Computed values

Within DFT (PBE), Lu5Ni13 (space group R-3m) is found to have a largest atomic moment of 0.16 μB, a magnetisation of 0.05 T, a size of the spin polarisation at Fermi level of 31 % and a lead of parallel spins over the best other order of 1 meV per magnetic atom.
Sc2Mn2Co3Ni (space group P-4m2) was studied in DFT (r2SCAN), where its largest atomic moment equals 3.45 μB, its magnetisation equals 1.02 T, its size of the spin polarisation at Fermi level equals 32 % and its lead of parallel spins over the best other order equals 62 meV per magnetic atom.